LAK on r2SCAN geometries predicts that an O atom (bonded to 3 In and 1 Zn; to 2 In and 1 Zn without the defect; 3.07 Å from the defect) at an O vacancy (charge 0; the missing O was bonded to 3 In; nearest metals In at 1.9 Å, In at 2.0 Å, In at 2.5 Å, Zn at 3.0 Å and Zn at 3.1 Å) in amorphous In-Zn oxide (In:Zn = 2:1) (remark: such values missed their lab check; a learned potential made the glass) has a ¹⁷O quadrupolar coupling constant C_Q of 2.93 MHz.